| Compound | Symmetry | Case | Method | Remark | Specific surface energy [J/m2] |
|---|---|---|---|---|---|
| K2HgTe | P4/mmm | (001) surface | r²SCAN | - | 0.24 |
| BiInO4(210) | P-42_1m, no. 113 | - | r²SCAN | - | 1.09 |
| Pd3Pb3Bi4(103) | Fmmm, no. 69 | - | r2SCAN+rVV10 | - | 0.60 |
| LaBiO4(110) | P2/c, no. 13 | - | r²SCAN | may be polar | 0.93 |